{"formula": "the aqueous cleavage of the Si-O bond of Si(OH)3-OSiH3 (a cluster model of SiO2) by HF2⁻", "case": "1 further explicit water, etchant at 1 mol/L, associative path", "xc": "DLPNO-CCSD(T)/CBS//B3LYP-D4 plus ωB97M-V/SMD solvation", "remark": "this method missed its lab check; with so few waters the separated reactants lie too high, so the etchant seems too reactive", "ΔGRC relative to isolated reactants (T = 25 °C) [kJ mol⁻¹]": 8.6, "Gibbs free energy of the first transition state (Si-F bond formation) relative to the separated reactants at 25 °C [kJ mol⁻¹]": 37.3, "G(adduct intermediate) − G(separated reactants) at 25 °C [kJ mol⁻¹]": 23.9, "Gibbs free energy of TS2 (Si–O bond cleavage with H transfer) relative to the separated reactants at 25 °C [kJ mol⁻¹]": 41.0, "Gibbs free energy of the product complex relative to the separated reactants at 25 °C [kJ mol⁻¹]": 9.2}
{"formula": "cleavage of the Ge–O bond by H3PO4 in water for the Ge(OH)3-OGe(OH)3 cluster model of GeO2", "case": "plus 3 explicit H2O, etchant conc. 1 M, proceeding associatively", "xc": "ωB97M-V/SMD//B3LYP-D4", "remark": "this method missed its lab check", "ΔGRC relative to isolated reactants (T = 25 °C) [kJ mol⁻¹]": 6.2, "Gibbs free energy of the first transition state (Ge-O bond formation) relative to the separated reactants at 25 °C [kJ mol⁻¹]": 23.1, "G(adduct intermediate) − G(separated reactants) at 25 °C [kJ mol⁻¹]": 18.7, "Gibbs free energy of TS2 (Ge–O bond cleavage with H transfer) relative to the separated reactants at 25 °C [kJ mol⁻¹]": 39.0, "Gibbs free energy of the product complex relative to the separated reactants at 25 °C [kJ mol⁻¹]": 20.4}
{"formula": "the aqueous cleavage of the Si-Si bond of SiH2(OH)-SiH2F (a cluster model of silicon) by water", "case": "3 further explicit waters, in pure water, associative path", "xc": "ωB97M-V/C-PCM//B3LYP-D4", "remark": "this method missed its lab check", "ΔGRC relative to isolated reactants (T = 25 °C) [kJ mol⁻¹]": 11.8, "Gibbs free energy of the first transition state (Si-O bond formation and 2 H transfers) relative to the separated reactants at 25 °C [kJ mol⁻¹]": 84.1, "G(adduct intermediate) − G(separated reactants) at 25 °C [kJ mol⁻¹]": 76.2, "ΔG(TS2) vs. separated reactants (Si–Si cleavage, 2 H transfers, 25 °C) [kJ mol⁻¹]": 108.4, "Gibbs free energy of the product complex relative to the separated reactants at 25 °C [kJ mol⁻¹]": -107.9}
{"formula": "Al silicate Al-O scission by OH⁻ (Al(OH)2(H2O)-OSi(OH)3 cluster, aqueous phase)", "case": "3 further explicit waters, etchant at 1 mol/L", "xc": "r²SCAN-D4/SMD//B3LYP-D4", "remark": "this method missed its lab check; includes the metal's uptake of water; the metal may hold too few waters; forms with a further bridge, which can be much lower, were left out", "ΔGRC relative to isolated reactants (T = 25 °C) [kJ mol⁻¹]": -79.9, "Gibbs free energy of the product complex relative to the separated reactants at 25 °C [kJ mol⁻¹]": -64.5}
{"formula": "Si-O bond scission in Si(OH)3-OSn(OH)3 (Sn silicate cluster model) by aqueous F⁻", "case": "plus 3 explicit H2O, etchant conc. 1 M, proceeding associatively", "xc": "ωB97M-V/SMD//B3LYP-D4", "remark": "this method missed its lab check; includes the metal's uptake of water; the metal may hold too few waters; forms with a further bridge, which can be much lower, were left out", "ΔGRC relative to isolated reactants (T = 25 °C) [kJ mol⁻¹]": -54.7, "Gibbs free energy of the first transition state (Si-F bond formation) relative to the separated reactants at 25 °C [kJ mol⁻¹]": -6.6, "relative free energy ΔG of the adduct IM1 at 25 °C (separated reactants taken as zero) [kJ mol⁻¹]": -9.1, "free energy at 25 °C of the second activated complex (2 hydrogen transfers) relative to the sum of the individual reactant free energies [kJ mol⁻¹]": 6.3, "Gibbs energy ΔG of the 2nd intermediate (addition complex) relative to the infinitely separated reactants at 25 °C [kJ mol⁻¹]": -32.5, "G(TS3, Si-O breaking) − ΣG(isolated reactants) at 25 °C [kJ mol⁻¹]": -21.5}
{"formula": "the aqueous cleavage of the Si-Ge bond of Si(GeH3)2(OH)-GeH3 (a cluster model of SiGe) by water", "case": "3 further explicit waters, in pure water, associative path", "xc": "ωB97M-V/SMD//B3LYP-D4", "remark": "this method missed its lab check", "ΔGRC relative to isolated reactants (T = 25 °C) [kJ mol⁻¹]": 11.9, "relative free energy ΔG of the adduct IM1 at 25 °C (separated reactants taken as zero) [kJ mol⁻¹]": 83.6, "Gibbs free energy of the second transition state (H transfer) relative to the separated reactants at 25 °C [kJ mol⁻¹]": 94.1, "Gibbs energy ΔG of the 2nd intermediate (addition complex) relative to the infinitely separated reactants at 25 °C [kJ mol⁻¹]": 90.6, "Gibbs energy ΔG at 25 °C of transition state 3 (silicon–germanium bond cleavage accompanied by hydrogen transfer) referenced to infinitely separated reactants [kJ mol⁻¹]": 93.7, "relative Gibbs energy of IM3 at 25 °C (bond broken, new group bound to the center, separated reactants = 0) [kJ mol⁻¹]": 69.0}
{"formula": "cleavage of the Ge–O bond by HF in water for the GeH2(SiH3)-OH cluster model of SiGe", "case": "plus 3 explicit H2O, etchant conc. 1 M, proceeding associatively", "xc": "LC-ωPBE-D3(BJ)/SMD//B3LYP-D4", "remark": "this method missed its lab check", "ΔGRC relative to isolated reactants (T = 25 °C) [kJ mol⁻¹]": 16.7, "Gibbs free energy of the first transition state (Ge-F bond formation and 4 H transfers) relative to the separated reactants at 25 °C [kJ mol⁻¹]": 62.1, "G(adduct intermediate) − G(separated reactants) at 25 °C [kJ mol⁻¹]": 12.3, "Gibbs free energy of the product complex relative to the separated reactants at 25 °C [kJ mol⁻¹]": 11.6}
{"formula": "the aqueous cleavage of the Si-N bond of Si(NH2)(OH)2-NH2 (a cluster model of silicon nitride) by acid hydrolysis with H3O⁺", "case": "3 further explicit waters, etchant at 1 mol/L, associative path", "xc": "ωB97M-V/SMD//B3LYP-D4", "remark": "this method missed its lab check", "ΔGRC relative to isolated reactants (T = 25 °C) [kJ mol⁻¹]": -18.3, "Gibbs free energy of the first transition state (Si-O bond formation) relative to the separated reactants at 25 °C [kJ mol⁻¹]": 0.6, "relative free energy ΔG of the adduct IM1 at 25 °C (separated reactants taken as zero) [kJ mol⁻¹]": -19.8, "Gibbs energy ΔG of the 2nd intermediate (addition complex) relative to the infinitely separated reactants at 25 °C [kJ mol⁻¹]": -2.3, "Gibbs energy ΔG at 25 °C of the third intermediate (an adduct) referenced to infinitely separated reactants [kJ mol⁻¹]": -72.8, "G(TS4) − G(separated reactants) for Si-N cleavage at 25 °C [kJ mol⁻¹]": -43.6}
{"formula": "aqueous Si-N scission with F⁻ as the etching species (Si(CH3)3-NHSiH3 cluster for SiCN)", "case": "direct mechanism with no adduct intermediate, 3 additional explicit waters, etchant concentration 1 mol/L", "xc": "PBE0-D3(BJ)/SMD//B3LYP-D4", "remark": "this method missed its lab check", "ΔGRC relative to isolated reactants (T = 25 °C) [kJ mol⁻¹]": 31.1, "Gibbs free energy of the transition state (Si–F formation, Si–N cleavage and H transfer) relative to the separated reactants at 25 °C [kJ mol⁻¹]": 105.8, "Gibbs free energy of the product complex relative to the separated reactants at 25 °C [kJ mol⁻¹]": 63.2}
{"formula": "the aqueous oxidation of the Si-Si bond of Si(OSiH3)3-SiH3 (a cluster model of silicon under its native oxide) by H2O2", "case": "3 further explicit waters, etchant at 1 mol/L, one-step oxidation", "xc": "PBE0-D3(BJ)/SMD//B3LYP-D4", "remark": "this method missed its lab check", "ΔGRC relative to isolated reactants (T = 25 °C) [kJ mol⁻¹]": 36.8, "Gibbs energy of the transition state relative to the separated reactants (2 Si-O bonds form, Si-Si breaks, O-O breaks and 4 H transfers, 25 °C) [kJ/mol]": 98.5, "Gibbs free energy of the product complex relative to the separated reactants at 25 °C [kJ mol⁻¹]": -488.3}
{"formula": "the aqueous cleavage of the Si-C bond of Si(OH)3-C(SiH3)3 (a cluster model of SiC or SiCO) by F⁻", "case": "3 further explicit waters, etchant at 1 mol/L, associative path", "xc": "r²SCAN-D4/SMD//B3LYP-D4", "remark": "this method missed its lab check", "ΔGRC relative to isolated reactants (T = 25 °C) [kJ mol⁻¹]": -3.8, "Gibbs free energy of the first transition state (Si-F bond formation) relative to the separated reactants at 25 °C [kJ mol⁻¹]": 45.0, "G(adduct intermediate) − G(separated reactants) at 25 °C [kJ mol⁻¹]": 36.4, "ΔG‡(TS2) with respect to the separated reactants for Si–C scission with H transfer at 25 °C [kJ mol⁻¹]": 66.6, "Gibbs free energy of the product complex relative to the separated reactants at 25 °C [kJ mol⁻¹]": -55.6}
{"formula": "aqueous-phase acidic hydrolysis of the silicon–nitrogen bond by H3O⁺ in silicon nitride modeled as the Si(NH2)2F-NHSiH3 cluster", "case": "plus 2 explicit H2O, etchant conc. 1 M, proceeding associatively", "xc": "DLPNO-CCSD(T)/CBS//B3LYP-D4 plus ωB97M-V/SMD solvation", "remark": "this method missed its lab check", "ΔGRC relative to isolated reactants (T = 25 °C) [kJ mol⁻¹]": -18.2, "Gibbs free energy of the first transition state (Si-O bond formation) relative to the separated reactants at 25 °C [kJ mol⁻¹]": -7.9, "relative free energy ΔG of the adduct IM1 at 25 °C (separated reactants taken as zero) [kJ mol⁻¹]": -21.8, "free energy at 25 °C of the second activated complex (3 hydrogen transfers) relative to the sum of the individual reactant free energies [kJ mol⁻¹]": -7.7, "Gibbs energy ΔG of the 2nd intermediate (addition complex) relative to the infinitely separated reactants at 25 °C [kJ mol⁻¹]": -86.1, "Gibbs free energy of TS3 (Si-O bond formation) relative to the separated reactants at 25 °C [kJ mol⁻¹]": -60.7}
{"formula": "Si cluster model SiH(SiH3)(OH)-SiH3 undergoing Si-Si oxidation by aqueous peroxyacetic acid", "case": "explicit solvation by 3 extra waters, 1 molar etchant, oxidation in more than one elementary step", "xc": "r²SCAN-D4/SMD//B3LYP-D4", "remark": "this method missed its lab check", "ΔGRC relative to isolated reactants (T = 25 °C) [kJ mol⁻¹]": 17.1, "G(adduct intermediate) − G(separated reactants) at 25 °C [kJ mol⁻¹]": 55.1, "relative Gibbs energy of TS2 at 25 °C (forming Si–O, breaking Si–Si and O–O, separated reactants = 0) [kJ mol⁻¹]": 45.8, "Gibbs free energy of the product complex relative to the separated reactants at 25 °C [kJ mol⁻¹]": -498.7}
{"formula": "H2F3⁻-induced splitting of the Si–N bond of the water-solvated silicon nitride cluster Si(OH)3-N(SiH3)2", "case": "plus 3 explicit H2O, etchant conc. 1 M, proceeding associatively", "xc": "ωB97M-V/C-PCM//B3LYP-D4", "remark": "this method missed its lab check", "ΔGRC relative to isolated reactants (T = 25 °C) [kJ mol⁻¹]": 11.9, "Gibbs free energy of the first transition state (Si-F bond formation) relative to the separated reactants at 25 °C [kJ mol⁻¹]": 48.3, "relative free energy ΔG of the adduct IM1 at 25 °C (separated reactants taken as zero) [kJ mol⁻¹]": 45.2, "Gibbs free energy of the second transition state (H transfer) relative to the separated reactants at 25 °C [kJ mol⁻¹]": 62.0, "Gibbs energy ΔG of the 2nd intermediate (addition complex) relative to the infinitely separated reactants at 25 °C [kJ mol⁻¹]": 16.3, "G(TS3, Si-N breaking) − ΣG(isolated reactants) at 25 °C [kJ mol⁻¹]": 19.8}
{"formula": "Si–O bond cleavage in SiH3–OSiH3 (HSQ cluster model) by OH⁻ in aqueous solution", "case": "plus 3 explicit H2O, etchant conc. 1 M, proceeding associatively", "xc": "ωB97M-V/C-PCM//B3LYP-D4", "remark": "this method missed its lab check", "ΔGRC relative to isolated reactants (T = 25 °C) [kJ mol⁻¹]": 42.5, "G(adduct intermediate) − G(separated reactants) at 25 °C [kJ mol⁻¹]": -0.1, "ΔG‡(TS2) with respect to the separated reactants for Si–O bond scission at 25 °C [kJ mol⁻¹]": 16.9, "Gibbs free energy of the product complex relative to the separated reactants at 25 °C [kJ mol⁻¹]": -7.8}
{"formula": "the aqueous cleavage of the Si-Si bond of Si(OH)3-SiH3 (a cluster model of silicon) by water", "case": "4 further explicit waters, in pure water, associative path", "xc": "DLPNO-CCSD(T)/CBS//B3LYP-D4 plus ωB97M-V/SMD solvation", "remark": "this method missed its lab check", "ΔGRC relative to isolated reactants (T = 25 °C) [kJ mol⁻¹]": 13.8, "G(adduct intermediate) − G(separated reactants) at 25 °C [kJ mol⁻¹]": 58.5, "ΔG(TS2) vs. separated reactants (Si–Si cleavage, 2 H transfers, 25 °C) [kJ mol⁻¹]": 106.3, "Gibbs free energy of the product complex relative to the separated reactants at 25 °C [kJ mol⁻¹]": -92.7}
{"formula": "cleavage of the Si–F bond in SiF3-F by aqueous H3PO4", "case": "plus 3 explicit H2O, etchant conc. 1 M, proceeding associatively", "xc": "ωB97M-V/SMD//B3LYP-D4", "remark": "this method missed its lab check", "ΔGRC relative to isolated reactants (T = 25 °C) [kJ mol⁻¹]": 29.6, "first transition-state free energy with respect to infinitely separated reactants (silicon–oxygen bond formation and hydrogen transfer, 25 °C) [kJ mol⁻¹]": 36.9, "relative free energy ΔG of the adduct IM1 at 25 °C (separated reactants taken as zero) [kJ mol⁻¹]": -8.4, "ΔG of TS2 vs. separated reactants (Si–O formation, 25 °C) [kJ mol⁻¹]": 7.0, "Gibbs energy ΔG of the 2nd intermediate (addition complex) relative to the infinitely separated reactants at 25 °C [kJ mol⁻¹]": -20.9, "Gibbs energy ΔG at 25 °C of transition state 3 (silicon–fluorine bond cleavage accompanied by hydrogen transfer) referenced to infinitely separated reactants [kJ mol⁻¹]": 36.1}
{"formula": "Si–N bond cleavage by HF together with H3O⁺ in the silicon nitride cluster model Si(NH2)F2-N(SiH3)2 in aqueous solution", "case": "reactants plus 3 explicit H2O, preformed etchant complex conc. 1 M, associative mechanism", "xc": "ωB97M-V/SMD//B3LYP-D4", "remark": "this method missed its lab check", "ΔGRC relative to isolated reactants (T = 25 °C) [kJ mol⁻¹]": 17.3, "first transition-state free energy with respect to infinitely separated reactants (silicon–fluorine bond formation and hydrogen transfer, 25 °C) [kJ mol⁻¹]": 18.4, "relative free energy ΔG of the adduct IM1 at 25 °C (separated reactants taken as zero) [kJ mol⁻¹]": -38.2, "ΔG of TS2 vs. separated reactants (Si–O formation, 25 °C) [kJ mol⁻¹]": -21.2, "Gibbs energy ΔG of the 2nd intermediate (addition complex) relative to the infinitely separated reactants at 25 °C [kJ mol⁻¹]": -38.6, "relative Gibbs energy of the third transition state (hydrogen transfer, 25 °C, separated reactants = 0) [kJ mol⁻¹]": -24.1}
{"formula": "aqueous-phase rupture of the Si–O linkage in SiF3-OGe(OH)3, a cluster mimicking the oxide on SiGe, by HF in the presence of H3O⁺", "case": "reactants plus 3 explicit H2O, preformed etchant complex conc. 1 M, associative mechanism", "xc": "LC-ωPBE-D3(BJ)/SMD//B3LYP-D4", "remark": "this method missed its lab check", "ΔGRC relative to isolated reactants (T = 25 °C) [kJ mol⁻¹]": 21.4, "first transition-state free energy with respect to infinitely separated reactants (silicon–fluorine bond formation and hydrogen transfer, 25 °C) [kJ mol⁻¹]": 42.4, "relative free energy ΔG of the adduct IM1 at 25 °C (separated reactants taken as zero) [kJ mol⁻¹]": 16.7, "ΔG of TS2 vs. separated reactants (Si–O formation, 25 °C) [kJ mol⁻¹]": 37.9, "Gibbs energy ΔG of the 2nd intermediate (addition complex) relative to the infinitely separated reactants at 25 °C [kJ mol⁻¹]": 33.9, "Gibbs energy ΔG at 25 °C of the third intermediate (an adduct) referenced to infinitely separated reactants [kJ mol⁻¹]": 20.3}
{"formula": "Si–Si bond scission by HF2⁻ in water for the silicon model cluster SiH2F–SiH3", "case": "plus 3 explicit H2O, etchant conc. 1 M, proceeding associatively", "xc": "r²SCAN-D4/SMD//B3LYP-D4", "remark": "this method missed its lab check", "ΔGRC relative to isolated reactants (T = 25 °C) [kJ mol⁻¹]": 24.1, "relative free energy ΔG of the adduct IM1 at 25 °C (separated reactants taken as zero) [kJ mol⁻¹]": 8.3, "ΔG(separated reactants → TS2) for Si–Si bond cleavage at 25 °C [kJ mol⁻¹]": 65.3, "G(INT2) − G(separated reactants) at 25 °C (bond broken, new group on the center) [kJ mol⁻¹]": 55.7, "relative Gibbs energy of IM3 at 25 °C (bond broken, new group bound to the center, separated reactants = 0) [kJ mol⁻¹]": 39.0, "Gibbs free energy of the product complex relative to the separated reactants at 25 °C [kJ mol⁻¹]": -111.9}
{"formula": "the aqueous cleavage of the Si-O bond of Si(OH)2-O in the ring Si(OH)2O(SiH2O)4 (a cluster model of SiO2) by HF", "case": "3 further explicit waters, etchant at 1 mol/L, associative path", "xc": "ωB97M-V/SMD//B3LYP-D4", "remark": "this method missed its lab check", "ΔGRC relative to isolated reactants (T = 25 °C) [kJ mol⁻¹]": 15.5, "first transition-state free energy with respect to infinitely separated reactants (silicon–fluorine bond formation and hydrogen transfer, 25 °C) [kJ mol⁻¹]": 45.9, "G(adduct intermediate) − G(separated reactants) at 25 °C [kJ mol⁻¹]": 36.3, "Gibbs free energy of TS2 (Si–O bond cleavage with H transfer) relative to the separated reactants at 25 °C [kJ mol⁻¹]": 41.9, "Gibbs free energy of the product complex relative to the separated reactants at 25 °C [kJ mol⁻¹]": 8.6}
{"formula": "the aqueous cleavage of the Si-N bond of Si(NH2)2F-NHSiH3 (a cluster model of silicon nitride) by OH⁻", "case": "4 further explicit waters, etchant at 1 mol/L, associative path", "xc": "ωB97M-V/SMD//B3LYP-D4", "remark": "this method missed its lab check", "ΔGRC relative to isolated reactants (T = 25 °C) [kJ mol⁻¹]": 23.9, "Gibbs free energy of the first transition state (Si-O bond formation) relative to the separated reactants at 25 °C [kJ mol⁻¹]": 52.6, "relative free energy ΔG of the adduct IM1 at 25 °C (separated reactants taken as zero) [kJ mol⁻¹]": -14.2, "Gibbs free energy of the second transition state (H transfer) relative to the separated reactants at 25 °C [kJ mol⁻¹]": 22.7, "Gibbs energy ΔG of the 2nd intermediate (addition complex) relative to the infinitely separated reactants at 25 °C [kJ mol⁻¹]": 20.5, "Gibbs free energy of the product complex relative to the separated reactants at 25 °C [kJ mol⁻¹]": -32.2}
{"formula": "aqueous cleavage of the Si-O bond of C8H24O4Si4 (SMILES C[Si]1(C)O[Si](C)(C)O[Si:1](C)(C)[O:2][Si](C)(C)O1, between its mapped atoms) by OH⁻", "case": "plus 3 explicit H2O, etchant conc. 1 M, proceeding associatively", "xc": "ωB97M-V/C-PCM//B3LYP-D4", "remark": "this method missed its lab check", "ΔGRC relative to isolated reactants (T = 25 °C) [kJ mol⁻¹]": 43.3, "Gibbs free energy of the first transition state (Si-O bond formation) relative to the separated reactants at 25 °C [kJ mol⁻¹]": 76.1, "G(adduct intermediate) − G(separated reactants) at 25 °C [kJ mol⁻¹]": 66.8, "ΔG‡(TS2) with respect to the separated reactants for Si–O bond scission at 25 °C [kJ mol⁻¹]": 88.1, "Gibbs free energy of the product complex relative to the separated reactants at 25 °C [kJ mol⁻¹]": 15.8}
{"formula": "Sn-O bond scission in Sn(OH)3-OSi(OH)3 (Sn silicate cluster model) by H2O2 in water without O-O bond cleavage", "case": "extra explicit waters: 3, etchant: 1 M, path: new group binds to the metal first", "xc": "ωB97M-V/C-PCM//B3LYP-D4", "remark": "this method missed its lab check; includes the metal's uptake of water; the metal may hold too few waters; forms with a further bridge, which can be much lower, were left out", "ΔGRC relative to isolated reactants (T = 25 °C) [kJ mol⁻¹]": -45.1, "Gibbs free energy of the first transition state (Sn-O bond formation) relative to the separated reactants at 25 °C [kJ mol⁻¹]": -21.0, "ΔG for forming the first intermediate, with the bond unbroken and a new non-water ligand on the metal, from the separate reactants at 25 °C [kJ mol⁻¹]": -37.8, "free energy at 25 °C of the second activated complex (2 hydrogen transfers) relative to the sum of the individual reactant free energies [kJ mol⁻¹]": -5.1, "Gibbs energy of the 2nd intermediate with respect to the infinitely separated reactants at 25 °C (bond retained, new group other than water coordinated to the metal) [kJ mol⁻¹]": -25.0, "G(TS3, Sn-O breaking) − ΣG(isolated reactants) at 25 °C [kJ mol⁻¹]": 5.8}
{"formula": "cleavage of the Ge–O bond by H2SO4 in water for the Ge(OH)3-OGe(OH)3 cluster model of GeO2", "case": "reactants plus 3 explicit H2O, preformed etchant complex conc. 1 M, associative mechanism", "xc": "ωB97M-V/C-PCM//B3LYP-D4", "remark": "this method missed its lab check", "ΔGRC relative to isolated reactants (T = 25 °C) [kJ mol⁻¹]": 11.8, "first transition-state free energy with respect to infinitely separated reactants (germanium–oxygen bond formation and hydrogen transfer, 25 °C) [kJ mol⁻¹]": 23.6, "relative free energy ΔG of the adduct IM1 at 25 °C (separated reactants taken as zero) [kJ mol⁻¹]": 5.6, "Gibbs energy ΔG of the 2nd intermediate (addition complex) relative to the infinitely separated reactants at 25 °C [kJ mol⁻¹]": 17.3, "Gibbs energy ΔG at 25 °C of the third intermediate (an adduct) referenced to infinitely separated reactants [kJ mol⁻¹]": 34.3, "Gibbs free energy of the product complex relative to the separated reactants at 25 °C [kJ mol⁻¹]": 22.4}
{"formula": "aqueous cleavage of the Si-O bond of Si(OH)2-O in the ring Si(OH)2O(SiH2O)2 (a cluster model of strained SiO2) by F⁻", "case": "plus 3 explicit H2O, etchant conc. 1 M, proceeding associatively", "xc": "LC-ωPBE-D3(BJ)/SMD//B3LYP-D4", "remark": "this method missed its lab check", "ΔGRC relative to isolated reactants (T = 25 °C) [kJ mol⁻¹]": 20.6, "Gibbs free energy of the first transition state (Si-F bond formation) relative to the separated reactants at 25 °C [kJ mol⁻¹]": 44.2, "G(adduct intermediate) − G(separated reactants) at 25 °C [kJ mol⁻¹]": 25.5, "ΔG‡(TS2) with respect to the separated reactants for Si–O bond scission at 25 °C [kJ mol⁻¹]": 54.7, "Gibbs free energy of the product complex relative to the separated reactants at 25 °C [kJ mol⁻¹]": 24.0}
{"formula": "oxidative attack of HO2⁻ on the Ge–H bond of the germanium model cluster Ge(GeH3)2F-H in water", "case": "explicit solvation by 3 extra waters, 1 molar etchant, oxidation in more than one elementary step", "xc": "r²SCAN-D4/SMD//B3LYP-D4", "remark": "this method missed its lab check", "ΔGRC relative to isolated reactants (T = 25 °C) [kJ mol⁻¹]": 12.3, "G(adduct intermediate) − G(separated reactants) at 25 °C [kJ mol⁻¹]": -12.4, "second transition-state free energy at 25 °C for oxygen–hydrogen bond formation with hydrogen transfer and cleavage of the Ge–H and O–O bonds, referenced to infinitely separated reactants [kJ mol⁻¹]": 56.7, "Gibbs free energy of the product complex relative to the separated reactants at 25 °C [kJ mol⁻¹]": -378.3}
{"formula": "reaction with liquid water that breaks the Ta–N bond in a TaO(OH)2-NHTaO(OH)2 cluster representing the oxidized surface of tantalum nitride", "case": "hydrolysis in pure water, 3 additional explicit water molecules", "xc": "ωB97M-V/SMD//B3LYP-D4", "remark": "this method missed its lab check; includes the metal's uptake of water; the metal may hold too few waters; forms with a further bridge, which can be much lower, were left out", "ΔGRC relative to isolated reactants (T = 25 °C) [kJ mol⁻¹]": -109.6, "ΔGTS relative to the free reactants for Ta–N bond scission at 25 °C [kJ mol⁻¹]": -65.9, "Gibbs free energy of the product complex relative to the separated reactants at 25 °C [kJ mol⁻¹]": -127.4}
{"formula": "OH⁻ attack on Zn(OH)(H2O)2–OZn(OH)(H2O)2 with Zn–O bond rupture in water (molecular model of indium, gallium, zinc or tin oxides such as IGZO or ITO)", "case": "microsolvated by 3 additional H2O, c(etchant) = 1 mol/L, bond hydrolysis", "xc": "r²SCAN-D4/SMD//B3LYP-D4", "remark": "this method missed its lab check; includes the metal's uptake of water; the metal may hold too few waters; forms with a further bridge, which can be much lower, were left out", "ΔGRC relative to isolated reactants (T = 25 °C) [kJ mol⁻¹]": -42.0, "Gibbs energy of the transition state relative to the separated reactants (Zn-O forms and Zn-O breaks, 25 °C) [kJ/mol]": -1.1, "Gibbs free energy of the product complex relative to the separated reactants at 25 °C [kJ mol⁻¹]": -32.0}
{"formula": "the aqueous cleavage of the B-O bond of [B(OH)2(OOH)-OH]⁻ by H2O2 (keeping its O-O bond)", "case": "3 further explicit waters, etchant at 1 mol/L, dissociative path", "xc": "ωB97M-V/C-PCM//B3LYP-D4", "remark": "this method missed its lab check", "ΔGRC relative to isolated reactants (T = 25 °C) [kJ mol⁻¹]": -7.1, "Gibbs energy of the first transition state relative to the separated reactants (B-O breaks and H transfer, 25 °C) [kJ/mol]": 47.8, "Gibbs free energy of the intermediate (bond cleaved, nothing in its place) relative to the separated reactants at 25 °C [kJ mol⁻¹]": 14.4, "ΔG of TS2 vs. separated reactants (B–O formation, 25 °C) [kJ mol⁻¹]": 38.4, "Gibbs free energy of the product complex relative to the separated reactants at 25 °C [kJ mol⁻¹]": -10.6}
{"formula": "aqueous cleavage of the Al-O bond of Al(OH)2(H2O)-OSi(OH)3 (a cluster model of a silicate of Al) by acid hydrolysis with H3O⁺", "case": "microsolvated by 3 additional H2O, c(etchant) = 1 mol/L, bond hydrolysis", "xc": "ωB97M-V/C-PCM//B3LYP-D4", "remark": "this method missed its lab check; includes the metal's uptake of water; the metal may hold too few waters; forms with a further bridge, which can be much lower, were left out", "ΔGRC relative to isolated reactants (T = 25 °C) [kJ mol⁻¹]": -20.2, "ΔGTS relative to the free reactants for Al–O bond scission at 25 °C [kJ mol⁻¹]": 17.3, "Gibbs free energy of the product complex relative to the separated reactants at 25 °C [kJ mol⁻¹]": 8.7}
{"formula": "Ge–H bond oxidation in Ge(OH)3-H by aqueous H2O2", "case": "explicit solvation by 3 extra waters, 1 molar etchant, oxidation in more than one elementary step", "xc": "LC-ωPBE-D3(BJ)/SMD//B3LYP-D4", "remark": "this method missed its lab check", "ΔGRC relative to isolated reactants (T = 25 °C) [kJ mol⁻¹]": 24.6, "Gibbs free energy of the first transition state (Ge-O bond formation and 2 H transfers) relative to the separated reactants at 25 °C [kJ mol⁻¹]": 81.7, "G(adduct intermediate) − G(separated reactants) at 25 °C [kJ mol⁻¹]": 79.5, "TS2 free energy at 25 °C referenced to infinitely separated reactants (H-O bond making, Ge-H and O-O bond breaking) [kJ mol⁻¹]": 164.1, "Gibbs free energy of the product complex relative to the separated reactants at 25 °C [kJ mol⁻¹]": -356.2}